First-principles data

r2SCAN+D4 predicts that ordered Sr0.75Ca0.25O [Pm-3m, no. 221] has a static relative permittivity of 36.3. r²SCAN gives MgSc2In3 [P2/m, no. 10] a volume of 22.2 Å3/atom. revTPSS predicts that Sc2Zr2Au [I4/mmm, no. 139] has a DOS within ~0.2 eV of EF of 1.234 states/eV per atom. PET-MAD-S 1.6 (machine-learned potential) predicts that Zr3AgZn2 [P4/mmm, no. 123] ((001) plane strained biaxially by -0.8%) has a volume of 18.9 Å3/atom. GFN1-xTB (tight binding) gives GeSi5 [P3m1, no. 156] (at 1 GPa) a volume of 22.1 Å3/atom. MACE-MPA-0 (machine-learned potential) predicts that CaFeCoP2 [I-4m2, no. 119] has a softest optical mode frequency at q = 0 (negative if unstable) of 169.1 cm⁻¹. HSE gives InAl3P2Sb2 [R3m] (+0.5% biaxial strain in the (0001) plane) a unit-cell parameter a of 4.214 Å, a c of 40.91 Å, a theoretical density of 3.969 g/cm3, an average nearest-neighbor distance ⟨dNN⟩ of 2.486 Å, a shortest Al–X distance (X in the first shell) of 2.359 Å and a distance from Al to its farthest first-shell neighbor of 2.655 Å. EAM (force field) gives Ag5Cu [P4/mmm, no. 123] a softest optical mode frequency at q = 0 (negative if unstable) of 58.33 cm⁻¹. AM05 predicts that Sr2LaTaO6 [R-3, no. 148] has a volume of 15.1 Å3/atom. PET-OMat-S (machine-learned potential) predicts that AgMnO2 [C2/m] (-2% biaxial strain in the (100) plane) (remark: not the ground state) has a volume of 12.9 Å3/atom. r2SCAN+SOC gives ZrV3 [Fm-3m, no. 225] a theoretical E_gap of 0.00 eV. GGA-PBEsol gives La2FeAlO6 [I4/m, no. 87] (+3% biaxial (001) strain at constant perpendicular cell length) (remark: not the ground state) a softest optical mode frequency at q = 0 (negative if unstable) of -100.2 cm⁻¹. MACE-MPA-0 (machine-learned potential) predicts that AuNi3 [Pm-3m, no. 221] has an aggregate compressional wave velocity VP of 4.738 km s⁻¹, a transverse elastic wave velocity in the polycrystal of 2.490 km s⁻¹ and a θD from elastic constants of 355.6 K. HSE gives Sr2BaIn [P4mm, no. 99] (in the Sr2BaAl lattice) (remark: without LO-TO splitting) a top zone-centre optical mode of 103 cm⁻¹. r2SCAN-L predicts that HgSbP [Cm, no. 8] (-0.8% uniaxial deformation along [010]) has a DOS within ~0.2 eV of EF of 0.057 states/eV per atom. GGA-PBEsol predicts that ordered AlP0.75As0.25 [P-4m2, no. 115] (+0.8% uniaxial deformation along [100]) has a volume of 21.2 Å3/atom. r2SCAN+D3(BJ)-ATM+SOC gives Nb2Pd [P4/nmm, no. 129] (in the V2Pd lattice) a DOS within ~0.2 eV of EF of 0.671 states/eV per atom. r2SCAN+rVV10 gives ordered GeSe0.5Te0.5 [R3m, no. 160] ((0001) plane strained biaxially by +2%) a strain energy of 5.463 meV/atom and an average in-plane stress (σxx + σyy)/2 (tensile > 0) of 1.659 GPa. r2SCAN+D3(BJ)-ATM predicts that Cs2MgI2Br2 [I4/mmm, no. 139] has a static relative permittivity of 7.2. GGA-PBEsol predicts that Cd2Zn4S5Se [R3m] has a directionally averaged hole effective mass (harmonic mean) of 0.365 m₀. PET-OMat-S (machine-learned potential) predicts that TaNb3AsBi3 [Pmm2, no. 25] has a ΔEf of 0.21 eV atom⁻¹. r²SCAN predicts that ordered Mg0.75Cd0.25S [R-3m, no. 166] has a theoretical density of 3.553 g/cm3, an average nearest-neighbor distance ⟨dNN⟩ of 2.624 Å, a unit-cell parameter a of 3.726 Å, a c of 36.58 Å and a mean Cd-site bond distance (CN = 6) of 2.702 Å. vdW-DF gives In5AlP5As [P3m1, no. 156] (remark: doubtful: it includes the strain energy of another functional's geometry) a ΔEf of -0.28 eV atom⁻¹. r²SCAN gives CrB-type yttrium monosilicide (+3% biaxial (100) strain at constant perpendicular cell length) a DOS within ~0.2 eV of EF of 0.515 states/eV per atom, a ⟨vF⟩ of 4.560 10⁵ m/s, a strain energy of 25.36 meV/atom and an average in-plane stress (σxx + σyy)/2 (tensile > 0) of 5.750 GPa.